DFT results

According to RPBE, the (001) surface of BaNiGe (space group Pnma) has a *CO adsorption energy ΔE from RPBE of -0.46 eV.